Calculated properties

Compound  Space group  Case  Theory  Calculated bandgap [eV]
MoW2Rh5  Amm2  -  GGA-PBEsol  0.00
ordered GeS1.5Se0.5  No. 164  -  rVV10  0.19
Ag1 Cu1 Fr2 O4  No. 38  -  HISS  3.68
Pt1 Se6 Sn1 Ti1  No. 156  +3.6% biaxial strain in the (0001) plane  optB88-vdW  0.00